First-principles data

r²SCAN predicts that lead-site iron in ordered PbZr0.5Ti0.5O3 in R3m (lattice site of multiplicity 3 and Wyckoff letter a, bonded to 9 O, bond lengths averaging 2.77 Å) (remark: a lower state may be missing) has a Fe local moment for q = +3 (PAW sphere) of 2.93 Bohr magnetons, a Fe local moment for q = +2 (PAW sphere) of 3.09 Bohr magnetons, a Fe local moment for q = +1 (PAW sphere) of 2.73 Bohr magnetons, a Fe local moment for q = 0 (PAW sphere) of 3.57 Bohr magnetons, a Fe local moment for q = -1 (PAW sphere) of 3.19 Bohr magnetons and a Fe local moment for q = -2 (PAW sphere) of 3.00 Bohr magnetons.